[PET-OMat-S (machine-learned potential)] MgIr2In intermetallic [P4/mmm, #123]: Hill shear modulus = 82.27 GPa, aggregate Young's modulus Y (VRH) = 212.0 GPa, c11 = 286.8 GPa, c12 = 81.88 GPa, c13 = 129.7 GPa, c33 = 246.6 GPa
[MACE-MPA-0 (machine-learned potential)] MoNi2Al intermetallic [P4/mmm, #123]: Hill shear modulus = 88.31 GPa, aggregate Young's modulus Y (VRH) = 232.1 GPa, c11 = 296.1 GPa, c12 = 159.3 GPa, c13 = 173.1 GPa, c33 = 270.1 GPa
[GGA-PBEsol] palladium platinum silver sulfide PdPtAgS3 [C2/m, #12]: Hill shear modulus = 22.38 GPa, aggregate Young's modulus Y (VRH) = 60.97 GPa, highest Γ-point phonon frequency of the simulation cell = 352.6 cm⁻¹, mixing enthalpy with respect to P-3m1 Pd2AgS3 and P-3m1 Pt2AgS3 = -3.597 meV atom⁻¹, Poisson's ratio (Voigt–Reuss–Hill average) = 0.362, longitudinal acoustic velocity (polycrystalline average) = 3.634 km s⁻¹
[MACE-MPA-0 (machine-learned potential)] HgAg2GeS4 [I-4, #82]: Hill shear modulus = 13.92 GPa, aggregate Young's modulus Y (VRH) = 38.20 GPa, c11 = 59.43 GPa, c12 = 46.37 GPa, c13 = 43.92 GPa, c33 = 60.07 GPa
[PBE0] Ca2BaSeO6 [R-3, #148]: Hill shear modulus = 48.15 GPa, aggregate Young's modulus Y (VRH) = 125.2 GPa, c11 = 195.1 GPa, c12 = 79.10 GPa, c13 = 51.53 GPa, c33 = 187.6 GPa
[PET-OMAD-S (machine-learned potential)] SnAu2BaS2Se2 [C2, #5]: Hill shear modulus = 10.72 GPa, aggregate Young's modulus Y (VRH) = 28.83 GPa, Poisson's ratio (Voigt–Reuss–Hill average) = 0.344, longitudinal acoustic velocity (polycrystalline average) = 2.585 km s⁻¹, isotropic aggregate VS = 1.260 km s⁻¹, Debye temperature derived from elastic moduli = 140.8 K
[MACE-MPA-0 (machine-learned potential)] HIrSSe [R3m, #160]: Hill shear modulus = 17.77 GPa, aggregate Young's modulus Y (VRH) = 47.02 GPa, c11 = 115.2 GPa, c12 = 40.13 GPa, c13 = 11.20 GPa, c33 = 66.72 GPa
[SevenNet-0 (machine-learned potential)] rubidium yttrium indium fluoride RbYIn2F6 [R3, #146]: Hill shear modulus = 6.72 GPa, aggregate Young's modulus Y (VRH) = 16.79 GPa, c11 = 29.37 GPa, c12 = 14.71 GPa, c13 = 7.89 GPa, c33 = 8.10 GPa